Calculated properties

We ran DFT-HSE06 on Nb-for-S substitution in a freestanding 2H-phase MoS2 monolayer and found that its thermodynamically stable charge state with the Fermi level at mid-gap is 0.00 e, its highest stable charge state is 1 e and its smallest stable q (signed) is 0.00 e.

When Mg-for-W substitution in a freestanding 2H-phase WSe2 monolayer is calculated with DFT-HSE06 (remark: a charge is only barely stable), the thermodynamically stable charge state with the Fermi level at mid-gap is -1 e, the highest stable charge state is 1 e and the smallest stable q (signed) is -2 e.

We ran rev-vdW-DF2 on NH on S's site in free-standing monolayer 2H-WS2 and found that its thermodynamically stable charge state with the Fermi level at mid-gap is 0.00 e.